First-principles data

Task: estimate the rev-vdW-DF2 result for the band of the rock of CH3 bonded to C (mixed with the C-C stretch of CH3 bonded to C; rock of CH3 bonded to N; the 4th highest in wavenumber of 4 such; 2 modes per cell) at the reacting site after the step Si-H* + Hf(NEtMe)4 → Si-Hf(NEtMe)3* + HNEtMe on Si(100)-(2×1) with the dangling bond of each dimer atom saturated by H (1.2 nm² cell) (remark: the product may have lower forms).
Answer: intensity-weighted average harmonic wavenumber 876 cm⁻¹

Task: estimate the PBEsol result for the band of the bend of CH bonded to two C and Hf (the 4th highest in wavenumber of 5 such; 2 modes per cell) at the reacting site before the step O-Hf(C5H5)(NMe2)2* → O-HfH(C5H5)(NMe2)* + MeN=CH2 (earlier: HfCp(NMe2)3 binds at O-H and loses NMe2 as HNMe2) on α-cristobalite SiO₂(101) with a single-silanol density of 4.9 nm⁻² (1.6 nm² cell) (remark: such values missed their lab check in r2SCAN+rVV10).
Answer: intensity-weighted average harmonic wavenumber 878 cm⁻¹